bare α-Al2O3(0001) treated so that O is replaced by 2 F (5.1 per nm²), recoil ejection of AlF from the surface, collective outward surface-normal recoil of 16.07 eV on AlF with its co-shared ligands, 2 Al-O, 2 Al-F and 1 F-Al substrate bonds, Al 1.70 Å below the highest atom, 1.37 nm² cell, 0 K, one trajectory by r²SCAN molecular dynamics → potential energy gain after 76.22 fs 10.59 eV, potential energy gain after 92.31 fs 11.57 eV, potential energy gain after 114.27 fs 12.33 eV, potential energy gain after 153.56 fs 11.60 eV
Si(100)-2×1 fully covered by H-Si-Si-H dimers, one impact of a neutral 50 eV Ar atom, θi = 0°, aim point 0.1 Å off the centre of the largest gap between the top atoms, impact parameters 1.91 Å to Si (1.2 Å below the top) and 0.15 Å to Si (2.5 Å below the top), T = 0 K, depth zero at the host's topmost atom and positive inward by r²SCAN molecular dynamics (remark: one trajectory, not a mean) → potential energy gain after 26.9 fs 20.16 eV, potential energy gain after 29.2 fs 24.33 eV, potential energy gain after 120.6 fs 21.32 eV, potential energy gain after 246 fs 15.64 eV, potential energy gain after 413.2 fs 14.20 eV, potential energy gain after 538.6 fs 13.18 eV
amorphous SiO2 with surface OH, after rearrangement, recoil ejection of Si from the surface, kick along the outward normal to the Si atom and not to its ligands, which has 4 Si-O bonds to the surface or its ligands and lies 2.57 Å below the highest atom, 1.45 nm² cell at 0 K, one trajectory after a recoil of 29.8 eV by r²SCAN molecular dynamics (remark: a learned potential made the glass) → potential energy gain after 54.65 fs 21.46 eV, potential energy gain after 66.2 fs 22.06 eV, potential energy gain after 78.05 fs 22.50 eV, potential energy gain after 89.71 fs 22.27 eV
a-HfO2 carrying 6.7 OH nm⁻², 1.7 nm⁻² of which were then replaced by Br, recoil ejection of HfBr from the surface, HfBr with 5 Hf-O bonds to the surface given 16.45 eV of translational energy straight out along the normal, its Hf starting 2.58 Å under the highest atom, single run in a 1.19 nm² cell at 0 K by r²SCAN molecular dynamics (remark: may be off, as the trajectory didn't conserve energy well; a learned potential made the glass) → potential energy gain after 14.8 fs 1.45 eV, potential energy gain after 31.3 fs 4.03 eV, potential energy gain after 50.8 fs 6.78 eV, potential energy gain after 73.3 fs 8.28 eV, potential energy gain after 101.78 fs 10.31 eV, potential energy gain after 133.28 fs 11.54 eV